First-principles data

| compound | system | theory | remark | log10 r (r in s⁻¹ per free site), from the gas phase at 1 Torr and 200 °C | log10 r (r in s⁻¹ per free site), from the gas phase at 1 Torr and 300 °C | log10 r (r in s⁻¹ per free site), from the gas phase at 1 Torr and 400 °C | log10 of the rate constant in s⁻¹ from the adsorbed state at 100 °C | log10 of the rate constant in s⁻¹ from the adsorbed state at 200 °C | log10 of the rate constant in s⁻¹ from the adsorbed state at 300 °C |
|---|---|---|---|---|---|---|---|---|---|
| α-cristobalite SiO2(101) with 4.9 single Si-OH groups per nm² | reaction O-Mn(C5H5)* + NH3 → O-Mn(NH2)* + CpH (co-reactant's ligand exchange; following O-H* + MnCp2 → O-Mn(C5H5)* + CpH; the grafted Mn is bonded to one O and one OH of the surface), surface supercell of 1.63 nm² | transition-state theory on RPBE//r2SCAN+rVV10 | r2SCAN+rVV10 missed its lab check on barriers; the reference surface isn't in its lowest form | -4.9 | -3.7 | -2.8 | -0.5 | 2.1 | 3.9 |